Simulation summary

A full inhibitor layer of aniline (bound by aniline → C6H6N* + H*) on bare RuO2(110) surface (surface cell area 1.18 nm², 1.7 molecules nm⁻²) was studied in r2SCAN+rVV10 (remark: another form of the layer is likelier), where its mean length of the N-Ru bonds to the surface equals 2.03 Å, its mean length of the C-Ru bonds to the surface equals 2.45 Å, its mean Bader charge of a molecule's largest adsorbed fragment equals -0.24 e and its change in the cell's dipole moment from the uninhibited surface (positive if its positive end points outward) equals 0.72 e Å.